formula  space group  case  method  remark  specific surface energy [J/m^2]
(111) L12 TaRh$_3$ surface  -  13.3 Å film  r2SCAN  -  2.62
Zr2TaGe2  P4/mbm  (100) surface, 3.5 Å film  MS-PBEl  doubtful: it includes the strain energy of another functional's geometry  2.39
(100) tetragonal In$_2$Se$_5$ surface  I4/m  3.6 Å film  r2SCAN  -  0.40
(10$\bar{1}$0) hexagonal YCuIn surface  P$\bar{6}$2m  19.3 Å film  r2SCAN  -  1.46